DFT results

An O atom (bonded to 1 In and 3 Zn; 3.16 Å from the defect) at interstitial H (charge -1; as a hydroxyl; nearest metals Zn at 2.4 Å, Zn at 2.5 Å, Ga at 2.5 Å, Zn at 2.9 Å and Zn at 3.1 Å) in amorphous InGaZnO4 (cooled at 270 K/ps) was studied in r²SCAN (remark: not checked against measurements; a learned potential made the glass; metals trap two of the electrons, and in HSE06 such forms are almost never as stable as charge +1; without the cell's charged background, about 0.2 eV higher per unit of positive charge; with the core hole its sign may differ), where its initial-state contribution to the O 1s binding energy shift from the average over O atoms in the defect-free film equals 0.15 eV and its defect-induced initial-state shift in the O 1s binding energy of the same atom equals 0.07 eV.
An O atom (bonded to 2 In and 1 Ga; 3.26 Å from the defect) at interstitial H (charge -1; as a hydroxyl; nearest metals In at 2.4 Å, Zn at 2.6 Å, In at 2.8 Å, In at 2.8 Å and In at 3.1 Å) in a-InGaZnO (In:Ga:Zn = 4:1:1) was studied in r²SCAN (remark: not checked against measurements; a learned potential made the glass; metals trap two of the electrons, and in HSE06 such forms are almost never as stable as charge +1; includes a lasting rearrangement of the glass; without the cell's charged background, about 0.2 eV higher per unit of positive charge; with the core hole its sign may differ), where its initial-state contribution to the O 1s binding energy shift from the average over O atoms in the defect-free film equals -0.21 eV and its defect-induced initial-state shift in the O 1s binding energy of the same atom equals -0.27 eV.
An O atom (bonded to 2 In and 2 Zn; 3.46 Å from the defect) at an O vacancy (charge 0; the missing O was bonded to 3 In; nearest metals In at 1.8 Å, In at 1.9 Å, In at 2.3 Å, Zn at 3.1 Å and Zn at 3.2 Å) in amorphous ternary oxide containing indium and zinc in a mole ratio of 1 to 5 was studied in r²SCAN (remark: not checked against measurements; a learned potential made the glass; with the core hole its sign may differ), where its initial-state contribution to the O 1s binding energy shift from the average over O atoms in the defect-free film equals 0.06 eV and its defect-induced initial-state shift in the O 1s binding energy of the same atom equals 0.04 eV.
An O atom (of a hydroxyl; neighbours In at 2.16 Å (which has 6 O), In at 2.20 Å (5 O), Ga at 2.26 Å (6 O); H at 0.989 Å; 0.99 Å from the defect) at interstitial H (charge +1; as a hydroxyl; nearest metals Ga at 2.3 Å, In at 2.5 Å, In at 2.5 Å, Ga at 2.7 Å and Ga at 2.9 Å) in amorphous ternary oxide containing indium and gallium in a mole ratio of 1 to 2 was studied in r²SCAN (remark: not checked against measurements; a learned potential made the glass; without the cell's charged background, about 0.2 eV higher per unit of positive charge; with the core hole its sign may differ), where its initial-state contribution to the O 1s binding energy shift from the average over O atoms in the defect-free film equals 0.68 eV and its defect-induced initial-state shift in the O 1s binding energy of the same atom equals 1.03 eV.
Within r²SCAN, an O atom (bonded to 2 Ga and 1 Zn; 2.14 Å from the defect) at interstitial H (charge -1; as a hydroxyl; nearest metals Ga at 2.5 Å, Ga at 2.6 Å, Ga at 2.6 Å, Ga at 2.7 Å and Ga at 2.8 Å) in amorphous ternary oxide containing gallium and zinc in a mole ratio of 5 to 1 (remark: not checked against measurements; a learned potential made the glass; metals trap two of the electrons, and in HSE06 such forms are almost never as stable as charge +1; without the cell's charged background, about 0.2 eV higher per unit of positive charge; with the core hole its sign may differ) is found to have an initial-state contribution to the O 1s binding energy shift from the average over O atoms in the defect-free film of 0.28 eV and a defect-induced initial-state shift in the O 1s binding energy of the same atom of 0.10 eV.
Within r²SCAN, an O atom (bonded to 2 In and 1 Zn; 3.08 Å from the defect) at interstitial H (charge -1; as H on metal; nearest metals In at 1.9 Å, Ga at 2.0 Å, Ga at 2.1 Å, Ga at 2.8 Å and Zn at 3.4 Å) in amorphous In-Ga-Zn oxide (In:Ga:Zn = 4:2:3) (remark: not checked against measurements; a learned potential made the glass; usually not the lowest form at this charge; without the cell's charged background, about 0.2 eV higher per unit of positive charge; with the core hole its sign may differ) is found to have an initial-state contribution to the O 1s binding energy shift from the average over O atoms in the defect-free film of -1.09 eV and a defect-induced initial-state shift in the O 1s binding energy of the same atom of -0.27 eV.
An O atom (bonded to 3 In and 1 Zn; 2.18 Å from the defect) at interstitial H (charge -1; as a hydroxyl; nearest metals Zn at 2.6 Å, In at 2.7 Å, In at 2.8 Å, Zn at 2.9 Å and In at 3.1 Å) in amorphous ternary oxide containing indium and zinc in a mole ratio of 2 to 1 was studied in r²SCAN (remark: not checked against measurements; a learned potential made the glass; it may ionize in a larger cell; metals trap two of the electrons, and in HSE06 such forms are almost never as stable as charge +1; without the cell's charged background, about 0.2 eV higher per unit of positive charge; with the core hole its sign may differ), where its initial-state contribution to the O 1s binding energy shift from the average over O atoms in the defect-free film equals -0.31 eV and its defect-induced initial-state shift in the O 1s binding energy of the same atom equals -0.10 eV.
Within r²SCAN, an O atom (bonded to 1 In and 2 Ga; 3.22 Å from the defect) at an O vacancy holding one H (charge -1; as H on metal; the missing O was bonded to 2 In and 1 Ga; nearest metals In at 1.8 Å, In at 2.1 Å, Ga at 2.1 Å, In at 3.7 Å and Ga at 3.7 Å) in amorphous ternary oxide containing indium and gallium in a mole ratio of 1 to 1 (remark: not checked against measurements; a learned potential made the glass; metals trap two of the electrons, and in HSE06 such forms are almost never as stable as charge +1; without the cell's charged background, about 0.2 eV higher per unit of positive charge; with the core hole its sign may differ) is found to have an initial-state contribution to the O 1s binding energy shift from the average over O atoms in the defect-free film of 0.22 eV and a defect-induced initial-state shift in the O 1s binding energy of the same atom of 0.21 eV.
An O atom (bonded to 2 In and 1 Zn; to 2 In and 2 Zn without the defect; 2.94 Å from the defect) at interstitial H (charge -1; as H on metal; nearest metals Zn at 1.6 Å, Zn at 1.7 Å, In at 2.7 Å, In at 3.4 Å and Ga at 3.6 Å) in a-InGaZnO (In:Ga:Zn = 5:1:6) was studied in r²SCAN (remark: not checked against measurements; a learned potential made the glass; usually not the lowest form at this charge; includes a lasting rearrangement of the glass; without the cell's charged background, about 0.2 eV higher per unit of positive charge; with the core hole its sign may differ), where its initial-state contribution to the O 1s binding energy shift from the average over O atoms in the defect-free film equals 0.11 eV and its defect-induced initial-state shift in the O 1s binding energy of the same atom equals -0.17 eV.
Within r²SCAN, an O atom (of a hydroxyl; neighbours In at 2.12 Å (which has 6 O), In at 2.31 Å (6 O); H at 0.988 Å; 0.99 Å from the defect) at interstitial H (charge -1; as a hydroxyl; nearest metals In at 2.6 Å, In at 2.6 Å, In at 2.8 Å, In at 2.9 Å and In at 3.0 Å) in amorphous In2O3 (remark: not checked against measurements; a learned potential made the glass; it may ionize in a larger cell; metals trap two of the electrons, and in HSE06 such forms are almost never as stable as charge +1; includes a lasting rearrangement of the glass; without the cell's charged background, about 0.2 eV higher per unit of positive charge; with the core hole its sign may differ) is found to have an initial-state contribution to the O 1s binding energy shift from the average over O atoms in the defect-free film of 0.62 eV and a defect-induced initial-state shift in the O 1s binding energy of the same atom of 0.65 eV.
Within r²SCAN, an O atom (bonded to 2 Ga and 1 Zn; 2.23 Å from the defect) at interstitial H (charge -1; as H on metal; nearest metals Zn at 1.8 Å, In at 1.8 Å, Ga at 2.5 Å, Ga at 3.1 Å and In at 3.2 Å) in a-InGaZnO (In:Ga:Zn = 2:2:1) (remark: not checked against measurements; a learned potential made the glass; usually not the lowest form at this charge; without the cell's charged background, about 0.2 eV higher per unit of positive charge; with the core hole its sign may differ) is found to have an initial-state contribution to the O 1s binding energy shift from the average over O atoms in the defect-free film of -0.18 eV and a defect-induced initial-state shift in the O 1s binding energy of the same atom of -0.75 eV.
Within r²SCAN, an O atom (bonded to 4 Zn; 3.57 Å from the defect) at an O vacancy holding one H (charge -1; as H on metal; the missing O was bonded to 1 In, 1 Ga and 2 Zn; nearest metals In at 1.7 Å, In at 2.1 Å, Zn at 2.2 Å, Ga at 2.7 Å and Zn at 3.2 Å) in a-InGaZnO (In:Ga:Zn = 1:1:2) (remark: not checked against measurements; a learned potential made the glass; metals trap two of the electrons, and in HSE06 such forms are almost never as stable as charge +1; includes a lasting rearrangement of the glass; without the cell's charged background, about 0.2 eV higher per unit of positive charge; with the core hole its sign may differ) is found to have an initial-state contribution to the O 1s binding energy shift from the average over O atoms in the defect-free film of -0.26 eV and a defect-induced initial-state shift in the O 1s binding energy of the same atom of -0.13 eV.
Within r²SCAN, an O atom (bonded to 1 In and 3 Zn; 3.05 Å from the defect) at interstitial H (charge -1; as a hydroxyl; nearest metals Zn at 2.2 Å, In at 2.4 Å, In at 2.6 Å, In at 2.7 Å and Ga at 3.0 Å) in a-InGaZnO (In:Ga:Zn = 3:1:2) (remark: not checked against measurements; a learned potential made the glass; metals trap two of the electrons, and in HSE06 such forms are almost never as stable as charge +1; without the cell's charged background, about 0.2 eV higher per unit of positive charge; with the core hole its sign may differ) is found to have an initial-state contribution to the O 1s binding energy shift from the average over O atoms in the defect-free film of 0.03 eV and a defect-induced initial-state shift in the O 1s binding energy of the same atom of -0.27 eV.
Within r²SCAN, an O atom (bonded to 5 In; to 4 In without the defect; 3.07 Å from the defect) at an O vacancy (charge 0; the missing O was bonded to 3 In; nearest metals In at 1.3 Å, In at 1.9 Å, In at 2.5 Å, In at 3.6 Å and In at 3.6 Å) in a-InGaZnO (In:Ga:Zn = 10:1:1) (remark: not checked against measurements; a learned potential made the glass; includes a lasting rearrangement of the glass; with the core hole its sign may differ) is found to have an initial-state contribution to the O 1s binding energy shift from the average over O atoms in the defect-free film of 0.08 eV and a defect-induced initial-state shift in the O 1s binding energy of the same atom of 0.22 eV.
An O atom (bonded to 1 In and 3 Zn; 3.49 Å from the defect) at interstitial H (charge -1; as a hydroxyl; nearest metals In at 2.4 Å, Zn at 2.5 Å, In at 2.6 Å, Zn at 2.6 Å and Ga at 3.5 Å) in amorphous In-Ga-Zn oxide (In:Ga:Zn = 1:1:4) was studied in r²SCAN (remark: not checked against measurements; a learned potential made the glass; it may ionize in a larger cell; metals trap two of the electrons, and in HSE06 such forms are almost never as stable as charge +1; without the cell's charged background, about 0.2 eV higher per unit of positive charge; with the core hole its sign may differ), where its initial-state contribution to the O 1s binding energy shift from the average over O atoms in the defect-free film equals -0.46 eV and its defect-induced initial-state shift in the O 1s binding energy of the same atom equals -0.27 eV.
An O atom (bonded to 4 In; 3.80 Å from the defect) at an O vacancy (charge +2; the missing O was bonded to 2 In and 1 Zn; nearest metals Zn at 2.1 Å, In at 2.2 Å, In at 2.3 Å, In at 3.3 Å and Zn at 3.5 Å) in a-InGaZnO (In:Ga:Zn = 2:1:3) was studied in r²SCAN (remark: not checked against measurements; a learned potential made the glass; without the cell's charged background, about 0.2 eV higher per unit of positive charge; with the core hole its sign may differ), where its initial-state contribution to the O 1s binding energy shift from the average over O atoms in the defect-free film equals 0.04 eV and its defect-induced initial-state shift in the O 1s binding energy of the same atom equals -0.02 eV.
An O atom (bonded to 1 Ga and 3 Zn; 3.85 Å from the defect) at an O vacancy holding one H (charge -1; as H on metal; the missing O was bonded to 1 In, 1 Ga and 1 Zn; nearest metals Ga at 1.8 Å, Zn at 2.0 Å, In at 2.5 Å, Zn at 3.0 Å and Zn at 3.3 Å) in a-InGaZnO (In:Ga:Zn = 2:1:2) was studied in r²SCAN (remark: not checked against measurements; a learned potential made the glass; it may ionize in a larger cell; metals trap two of the electrons, and in HSE06 such forms are almost never as stable as charge +1; includes a lasting rearrangement of the glass; without the cell's charged background, about 0.2 eV higher per unit of positive charge; with the core hole its sign may differ), where its initial-state contribution to the O 1s binding energy shift from the average over O atoms in the defect-free film equals 0.33 eV and its defect-induced initial-state shift in the O 1s binding energy of the same atom equals -0.02 eV.
An O atom (bonded to 3 Ga; to 4 Ga without the defect; 3.83 Å from the defect) at an O vacancy holding one H (charge +1; as H on metal; the missing O was bonded to 3 Ga; nearest metals Ga at 1.7 Å, Ga at 1.9 Å, Ga at 2.1 Å, Ga at 3.3 Å and Ga at 3.4 Å) in amorphous Ga2O3 was studied in r²SCAN (remark: not checked against measurements; a learned potential made the glass; without the cell's charged background, about 0.2 eV higher per unit of positive charge; with the core hole its sign may differ), where its initial-state contribution to the O 1s binding energy shift from the average over O atoms in the defect-free film equals 0.56 eV and its defect-induced initial-state shift in the O 1s binding energy of the same atom equals 0.53 eV.
An O atom (bonded to 2 Ga and 2 Zn; to 2 Ga and 1 Zn without the defect; 3.12 Å from the defect) at an O vacancy (charge 0; the missing O was bonded to 2 Ga and 1 Zn; nearest metals Zn at 1.6 Å, Ga at 1.6 Å, Ga at 2.7 Å, Zn at 3.7 Å and Ga at 3.7 Å) in amorphous ternary oxide containing gallium and zinc in a mole ratio of 1 to 1 was studied in r²SCAN (remark: not checked against measurements; a learned potential made the glass; with the core hole its sign may differ), where its initial-state contribution to the O 1s binding energy shift from the average over O atoms in the defect-free film equals 0.49 eV and its defect-induced initial-state shift in the O 1s binding energy of the same atom equals 0.15 eV.
An O atom (bonded to 3 Ga; 2.98 Å from the defect) at an O vacancy (charge 0; the missing O was bonded to 1 In and 2 Ga; nearest metals In at 1.1 Å, Ga at 1.5 Å, Ga at 3.2 Å, Ga at 3.3 Å and Ga at 3.4 Å) in amorphous In-Ga-Zn oxide (In:Ga:Zn = 1:4:1) was studied in r²SCAN (remark: not checked against measurements; a learned potential made the glass; includes a lasting rearrangement of the glass; with the core hole its sign may differ), where its initial-state contribution to the O 1s binding energy shift from the average over O atoms in the defect-free film equals 0.51 eV and its defect-induced initial-state shift in the O 1s binding energy of the same atom equals -0.43 eV.
Within r²SCAN, an O atom (bonded to 2 In and 1 Ga; 2.89 Å from the defect) at interstitial H (charge -1; as a hydroxyl; nearest metals In at 2.4 Å, In at 2.5 Å, In at 2.6 Å, Ga at 2.9 Å and In at 2.9 Å) in amorphous ternary oxide containing indium and gallium in a mole ratio of 3 to 1 (remark: not checked against measurements; a learned potential made the glass; it may ionize in a larger cell; metals trap two of the electrons, and in HSE06 such forms are almost never as stable as charge +1; without the cell's charged background, about 0.2 eV higher per unit of positive charge; with the core hole its sign may differ) is found to have an initial-state contribution to the O 1s binding energy shift from the average over O atoms in the defect-free film of 0.09 eV and a defect-induced initial-state shift in the O 1s binding energy of the same atom of -0.16 eV.
Within r²SCAN, an O atom (bonded to 2 Ga and 1 Zn; to 2 Ga and 2 Zn without the defect; 3.04 Å from the defect) at an O vacancy (charge +2; the missing O was bonded to 1 In, 2 Ga and 1 Zn; nearest metals Zn at 2.3 Å, In at 2.6 Å, Ga at 2.8 Å, Ga at 2.9 Å and Ga at 3.1 Å) in amorphous In-Ga-Zn oxide (In:Ga:Zn = 1:3:6) (remark: not checked against measurements; a learned potential made the glass; without the cell's charged background, about 0.2 eV higher per unit of positive charge; with the core hole its sign may differ) is found to have an initial-state contribution to the O 1s binding energy shift from the average over O atoms in the defect-free film of -0.08 eV and a defect-induced initial-state shift in the O 1s binding energy of the same atom of -0.40 eV.
An O atom (bonded to 1 In, 1 Ga and 1 Zn; 2.70 Å from the defect) at an O vacancy holding one H (charge +1; as H on metal; the missing O was bonded to 2 Ga and 1 Zn; nearest metals Ga at 1.8 Å, Zn at 1.9 Å, Ga at 2.6 Å, Ga at 2.7 Å and Ga at 3.7 Å) in a-InGaZnO (In:Ga:Zn = 2:1:1) was studied in r²SCAN (remark: not checked against measurements; a learned potential made the glass; without the cell's charged background, about 0.2 eV higher per unit of positive charge; with the core hole its sign may differ), where its initial-state contribution to the O 1s binding energy shift from the average over O atoms in the defect-free film equals -0.03 eV and its defect-induced initial-state shift in the O 1s binding energy of the same atom equals 0.00 eV.
An O atom (bonded to 2 In and 1 Ga; 3.11 Å from the defect) at interstitial H (charge -1; as H on metal; nearest metals In at 2.0 Å, In at 2.0 Å, In at 2.8 Å, In at 2.9 Å and In at 3.0 Å) in a-InGaZnO (In:Ga:Zn = 3:1:1) was studied in r²SCAN (remark: not checked against measurements; a learned potential made the glass; usually not the lowest form at this charge; includes a lasting rearrangement of the glass; without the cell's charged background, about 0.2 eV higher per unit of positive charge; with the core hole its sign may differ), where its initial-state contribution to the O 1s binding energy shift from the average over O atoms in the defect-free film equals -0.58 eV and its defect-induced initial-state shift in the O 1s binding energy of the same atom equals -0.13 eV.